DFT results

We ran r²SCAN on Li3Ag3P2S8 (P1) and found that its m_e* (DOS) is 0.92 mₑ, its N_c at 300 K is 2.2e+19 cm⁻³, its E_CB2 − E_CB1 is 0.01 eV, its hole effective mass m_h* is 1.6 mₑ, its hole DOS mass m_dh is 2.0 mₑ and its effective density of states in the valence band at 300 K is 7.1e+19 cm⁻³.
When ErPdP (Pnma) is calculated with r²SCAN, the cell volume per atom is 17.4 Å^3/atom.
We ran r2SCAN+rVV10 on CsRb2Au3Sb2 (R-3m) and found that its hole effective mass in the ab plane is 0.69 mₑ and its hole effective mass along the c axis is 0.35 mₑ.
When CaBi2SnO8 (Cmmm) is calculated with r²SCAN, the E_above_hull is 71 meV per atom, the energy of cohesion is 4.25 eV per atom, the density is 7.19 g/cm³ and the ΔE_f with SOC is -1.453 eV per atom.